PBEsol on HSE06 geometries predicts that a Sr–S defect pair (Sr_Hf–S_O) in monoclinic HfO2 (P21/c, No. 14) (charge -1, spin 1/2, on the O site with 3 Hf at a mean 2.08 Å, about C1 symmetry, nucleus: S with 2 O at 2.33 to 2.56 Å, 3 Hf at 2.44 to 2.73 Å and 1 Sr at 2.92 Å, part of the defect and with the most spin) (remark: this charge is never the stable one; the isotropic part lacks core polarization) has an isotropic ³³S hyperfine coupling a of 28.4 MHz and an axial ³³S hyperfine coupling b (A∥ = a + 2b) of 55.3 MHz.
DD-PBE0 on HSE06 geometries predicts that B on Si's site next to S on O's site in alpha-quartz SiO2 (P3221) (charge +2, spin 1/2, about C1 symmetry, nucleus: S with 1 O at 1.58 Å and 1 Si at 2.36 Å, part of the defect and with the most spin) (remark: the isotropic part lacks core polarization) has an isotropic ³³S hyperfine coupling a of 47.9 MHz and an axial ³³S hyperfine coupling b (A∥ = a + 2b) of 82.8 MHz.
HSE gives a S–Na defect pair (S_O–Na_Zn) in wurtzite ZnO (charge 0, spin 1/2, about C3v symmetry, nucleus: S with 3 Zn at 2.28 Å and 1 Na at 2.60 Å, part of the defect and with the most spin) (remark: this charge is never the stable one; the isotropic part lacks core polarization) an isotropic ³³S hyperfine coupling a of 12.9 MHz and an axial ³³S hyperfine coupling b (A∥ = a + 2b) of 65.7 MHz.
DD-PBE0 on HSE06 geometries predicts that S on O's site in α-quartz GeO2 (P3121) (charge +1, spin 1/2, about C1 symmetry, nucleus: S with 2 Ge at 2.26 to 2.28 Å, part of the defect and with the most spin) (remark: a lower, rearranged state exists; the isotropic part lacks core polarization) has an isotropic ³³S hyperfine coupling a of 24.1 MHz and an axial ³³S hyperfine coupling b (A∥ = a + 2b) of 84.9 MHz.